With DFT (PBEsol), we obtain for monoclinic Ge₉C (space group Cm) a volume of 20 A^3/atom.
Calculations on orthorhombic MnBiO₄ (space group Cmmm) with DFT (PBEsol) yield a volume of 12 A^3/atom.